Computed values

[r2SCAN+rVV10] tetragonal TeO₂(101)/orthorhombic BeSiN₂(010) interface: work of separation per unit area = 1.81 J/m^2, shortest film–substrate distance = 1.69 angstrom, potential step due to the interface dipole = -1.75 eV
[r2SCAN+rVV10] c-BN(100)/cubic CrN(100) interface: work of separation per unit area = 1.93 J/m^2, shortest film–substrate distance = 1.49 angstrom, potential step due to the interface dipole = 1.08 eV